{"compound": "orthorhombic AgNiSbS3", "space_group": "P212121, no. 19", "system": "V_Ag, in the growth limit that most favours this defect", "method": "r2SCAN with HSE06 band edges", "remark": "further charges may be stable", "defect formation energy ΔHD,q (q = 0, EF = EV) [eV]": 1.26, "defect formation energy ΔHD,q (q = -1, EF = EV) [eV]": 1.33}
{"compound": "tetragonal Ga2TeS2", "space_group": "I41md, no. 109", "system": "F_Te, in the growth limit that most favours this defect", "method": "r2SCAN+rVV10 with HSE06 band edges", "defect formation energy ΔHD,q (q = +1, EF = EV) [eV]": 0.67, "defect formation energy ΔHD,q (q = 0, EF = EV) [eV]": 1.99, "defect formation energy ΔHD,q (q = -1, EF = EV) [eV]": 3.54}